Computed values

According to r2SCAN meta-GGA, Li2FeCoO4 in C2/m has a directional harmonic mean hole mass ⟨1/m_h*⟩⁻¹ of 1.625 m_0 and a maximum atom-resolved spin moment of 3.899 Bohr magnetons.
At the GFN1-xTB (tight binding) level, Ag3CuI4 in P-43m (+1.6% isotropic strain within the (110) plane) shows a directional harmonic mean hole mass ⟨1/m_h*⟩⁻¹ of 0.851 m_0, an E_strained − E_unstrained of 2.940 meV per atom and a mean in-plane stress σ_∥ (positive = tensile) of 0.873 GPa.
At the DFT (PBEsol) level, LaCuS2 in P21/c shows a directional harmonic mean hole mass ⟨1/m_h*⟩⁻¹ of 0.454 m_0.
According to r2SCAN meta-GGA, ordered Hf0.5Zr0.5Cl4 in P2 (remark: doubtful) has a directional harmonic mean hole mass ⟨1/m_h*⟩⁻¹ of 2.003 m_0.
At the mBJ level, CaSnHf2O6 in Amm2 shows a directional harmonic mean hole mass ⟨1/m_h*⟩⁻¹ of 0.896 m_0.
According to DFT-LDA, Sc5In2N7 in R-3m (remark: doubtful: the gap is so narrow that the bands may be inverted) has a directional harmonic mean hole mass ⟨1/m_h*⟩⁻¹ of 0.430 m_0.
According to DFT (PBE), ordered Sc0.75In0.25N in C2/m (-1% isotropic strain within the (001) plane) has a directional harmonic mean hole mass ⟨1/m_h*⟩⁻¹ of 0.582 m_0, an E_strained − E_unstrained of 3.103 meV per atom and a mean in-plane stress σ_∥ (positive = tensile) of -4.064 GPa.
At the rev-vdW-DF2 level, GeBiSb3Te7 in P3m1 (-0.75% biaxial strain in the (0001) plane) (remark: doubtful: the gap is so narrow that the bands may be inverted) shows a directional harmonic mean hole mass ⟨1/m_h*⟩⁻¹ of 0.043 m_0.